DFT results

Formula & Symmetry & Method & Formation enthalpy [eV/atom] \\
\hline
HfSnSe$_{3}$Te & P3m1 & PBE+D3(BJ) & -0.72 \\
MgCu$_{2}$SnTe$_{4}$ & I$\bar{4}$ & PET-MAD-S 1.6 (machine-learned potential) & -0.40 \\